Calculations on the (110) surface of AgCu2GaS4 (Pmn21) (9.7 Å film) with GAM yield a theoretical bandgap energy of 0.00 eV.

With DFT-PBEsol, we obtain for BeAg₂SiTe₄ (Fmm2, orthorhombic) (remark: doubtful: the gap is so narrow that the bands may be crossed or inverted) a theoretical bandgap energy of 0.04 eV.

With hybrid DFT (HSE06), we obtain for Co₃Al (I4/mmm, tetragonal) a theoretical bandgap energy of 0.00 eV.

With hybrid DFT (HSE06), we obtain for Cu₄ScInAl₂S₄Se₄ (C2, monoclinic) a theoretical bandgap energy of 2.19 eV.